Simulation summary

Lu2CH2 (space group I-4m2), on the lattice of Y2CH2
functional: PBEsol
hole effective mass m<sub>h</sub>* harmonically averaged over directions: 0.484 m_e

ordered Cd<sub>0.2</sub>Zn<sub>0.8</sub>Se (space group I-4m2), -1% biaxial strain in the (100) plane
functional: PBE+D3
hole effective mass m<sub>h</sub>* harmonically averaged over directions: 0.221 m_e
strain-induced change in total energy: 1.635 meV/atom
average in-plane normal stress (+ tensile, − compressive): -1.130 GPa

Ca1 O6 Pb1 Sn2 (space group Amm2), at 8 GPa
functional: PBE
hole effective mass m<sub>h</sub>* harmonically averaged over directions: 1.226 m_e

ordered In<sub>0.5</sub>Sc<sub>0.5</sub>N (space group Cm), on the lattice of InGaN2
functional: PBEsol
remark: doubtful
hole effective mass m<sub>h</sub>* harmonically averaged over directions: 1.082 m_e

ordered Mg<sub>0.5</sub>Zn<sub>0.5</sub>O (space group Pmn2<sub>1</sub>), +3% uniaxial strain along [010]
functional: PBE
remark: doubtful
hole effective mass m<sub>h</sub>* harmonically averaged over directions: 0.904 m_e

Ba2 O6 Ti1 Zr1 (space group Amm2), +3% biaxial strain in the (001) plane
functional: WC
hole effective mass m<sub>h</sub>* harmonically averaged over directions: 1.272 m_e

InB3N4 (space group P-43m)
functional: LDA
hole effective mass m<sub>h</sub>* harmonically averaged over directions: 1.074 m_e
Hill-averaged shear modulus G<sub>H</sub>: 157.9 GPa
E<sub>VRH</sub>: 401.4 GPa
c<sub>11</sub>: 477.1 GPa
c<sub>12</sub>: 199.0 GPa

tetragonal Ruddlesden-Popper Sr<sub>3</sub>Hf<sub>2</sub>O<sub>7</sub> (space group I4/mmm), -1.6% biaxial strain in the (001) plane
functional: r2SCAN
hole effective mass m<sub>h</sub>* harmonically averaged over directions: 1.426 m_e
strain-induced change in total energy: 8.150 meV/atom
average in-plane normal stress (+ tensile, − compressive): -5.760 GPa